Simulation summary

formula, case, functional, remark, shortest bond length between an Ga atom of the adsorbate and an As atom of the surface [Å], "largest Ga-C bond length change, adsorbed minus free molecule [Å]", "largest C-H bond length change, adsorbed minus free molecule [Å]"
GaEt3 adsorbed on bare GaAs(110), "intact molecule, surface coverage 0.74 nm^-2", r2SCAN+rVV10, "at best metastable, as a reacted form is lower in r2SCAN+rVV10", 2.60, 0.089, 0.010